First-principles data

[r2SCAN] a-InGaZnO4 (low density, 5.53 g/cc), O atom (bonded to 2 In and 1 Zn; 3.57 Å from the defect) at interstitial H (charge -1; as a hydroxyl; nearest metals Ga at 2.4 Å, In at 2.6 Å, In at 2.7 Å, Ga at 2.7 Å and Ga at 2.9 Å) (remark: not checked against measurements; a learned potential made the glass; metals trap two of the electrons, and in HSE06 such forms are almost never as stable as charge +1; without the cell's charged background, about 0.2 eV higher per unit of positive charge; with the core hole its sign may differ): initial-state O 1s binding-energy shift (relative to its element's mean in the defect-free film) = -0.66 eV, initial-state O 1s binding-energy shift (relative to the same atom without the defect) = -0.06 eV